Simulation summary

r2SCAN+rVV10 run on Fe4MoHf5 (P4/mmm), (1 1 0) slab, thickness t = 4.4 Å finished: N(E) within ~0.2 eV of E_F = 1.036 states/eV per atom
DFT-PBEsol run on ordered Mg0.5Zn0.5Ag2SiS4 (Amm2) finished: bulk modulus B_0 = 70 GPa
DFT-PBEsol run on Ca8Sr4Ba (C2/m), (1 1 0) slab, thickness t = 10.3 Å finished: N(E) within ~0.2 eV of E_F = 1.453 states/eV per atom
DFT (r2SCAN) run on HAlSO5 (C2/c), neutral vacant Al site, periodic cell with 32 atoms finished: total spin magnetic moment of the cell = 3 μB, largest on-site spin moment = 0.721 μB
DFT-PBEsol run on Al6Ga2N7P (P3m1), neutral vacant Al site (site 5 of 6), 48-atom cell, μ_i = μ_i(pure element) finished: energy of formation = 1.0 eV
DFT-PBEsol run on HgSn2Pb3Te6 (Pm) finished: a = 7.736 Å, length of lattice vector b = 4.458 Å, length of lattice vector c = 10.96 Å
DFT-PBEsol run on Al3Sc4N7 (Cm), C-on-N substitution (site 4 of 7), substitution level 1/21 finished: calculated widest gap in the density of states around E_F = 0.314 eV, calculated E_gap (HOMO-LUMO) = 0.000 eV
DFT (r2SCAN) run on SnIn2GeO7 (Cm) finished: formation energy from the elements = -1.8 eV per atom
DFT (r2SCAN) run on Ni3PdFe2Mn2 (P4/mmm) finished: N(E) within ~0.2 eV of E_F = 0.607 states/eV per atom, near-E_F spin polarization = -58.90 %, largest on-site spin moment = 3.735 μB
hybrid DFT (HSE06) run on SiO2 (P21/c), (001) surface, 12.3 Å film finished: valence band maximum below the vacuum level = 9.5 eV [experiment: SiO2 (amorphous): ionisation energy 9.4 eV]
hybrid DFT (HSE06) run on Cd3Se2Te (Imm2), (1 0 0) slab, thickness t = 13.2 Å finished: specific surface energy = 0.3 J m-2
DFT (LDA) run on PdCuIn4 (P4/mmm) finished: V/N = 20 Å³ per atom
hybrid DFT (HSE06) run on Co4HfAs2 (P4_2/mnm) finished: calculated energy gap = 0.0 eV
DFT-PBEsol run on Ti2Pt3 (Fmmm) finished: V/N = 15 Å³ per atom
DFT-PBEsol run on BaSrMgPd (R3m), (11-20) surface, 9.1 Å film finished: work function = 2.8 eV
HSE12s run on Sc2O (I41/amd), (001) surface, 12.0 Å film finished: N(E) within ~0.2 eV of E_F = 0.469 states/eV per atom
DFT-PBEsol run on NbGaO4 (C2/m), Sn-on-Ga substitution, substitution level 1/6 finished: total spin magnetic moment of the cell = 1 μB, largest on-site spin moment = 0.161 μB
DFT-PBEsol run on SrLaCoH6 (F-43m) finished: a = 7.270 Å
DFT-PBEsol run on HgCd2O3 (R-3m), (11-20) slab, thickness t = 6.8 Å finished: valence band maximum below the vacuum level = 5.2 eV
DFT-PBEsol run on Al4Co5Ta (P4/mmm), (1 0 1) slab, thickness t = 8.2 Å finished: specific surface energy = 3.1 J m-2
DFT (r2SCAN) run on Rh5Hf4Sc (P4/mmm), (1 1 0) slab, thickness t = 6.9 Å finished: specific surface energy = 1.6 J m-2
DFT (r2SCAN) run on RbLiZnO2 (I-4m2), (100) surface, 5.2 Å film finished: valence band maximum below the vacuum level = 3.6 eV
optB88-vdW run on ordered HfSe1.75Te0.25 (P3m1), neutral vacant Hf site (site 4 of 4), 36-atom cell, μ_i = μ_i(pure element) (remark: doubtful: it includes the strain energy of another functional's geometry) finished: energy of formation = 7.0 eV
DFT-PBEsol run on HgPd5P (P4/mmm) finished: N(E) within ~0.4 eV of E_F = 0.421 states/eV per atom
BEEF-vdW run on GaIrFeHf (F-43m), Co-on-Ir substitution, substitution level 1/8 finished: calculated E_gap (HOMO-LUMO) = 0.000 eV
PET-OMat-S+D3(BJ) (machine-learned potential) run on Bi5SbTe9 (P3m1), Sn-on-Bi substitution (site 4 of 5), substitution level 1/15 finished: substitution energy = -0.1 eV
PBE0@PBE run on Sn2Rb2O3 (R-3m) finished: calculated widest gap in the density of states around E_F = 2.416 eV, calculated E_gap (HOMO-LUMO) = 2.416 eV
optPBE-vdW run on CrZr2N3 (Immm), (0 1 0) slab, thickness t = 9.0 Å finished: N(E) within ~0.2 eV of E_F = 0.298 states/eV per atom, largest on-site spin moment = 3.113 μB
hybrid DFT (HSE06) run on galena (PbS), Cu-on-Pb substitution, Cu doping level: 25% finished: calculated widest gap in the density of states around E_F = 0.347 eV, calculated E_gap (HOMO-LUMO) = 0.000 eV [experiment: undoped PbS (Fm-3m): band gap 0.4 eV (298 K)]
DFT (r2SCAN) run on ordered PtGe0.5Si0.5 (P2_1/m), neutral N interstitial, periodic cell with 32 atoms finished: greatest distance moved by any host atom = 0.486 Å
MACE-MPA-0 (machine-learned potential) run on Rh2Cu (P-3m1), neutral Cu-on-Rh antisite, 27-atom cell, Rh-rich finished: energy of formation = -0.2 eV
DD-RSH-CAM run on Ga3AlAs2Sb2 (Cmm2), neutral Ga-on-Al antisite, 32-atom cell finished: calculated widest gap in the density of states around E_F = 0.767 eV, calculated E_gap (HOMO-LUMO) = 0.767 eV